{"compound": "tetragonal Zn2Hf3", "space_group": "P4/mmm", "method": "PET-OMat-S (machine-learned potential)", "enthalpy of formation [eV atom⁻¹]": -0.16}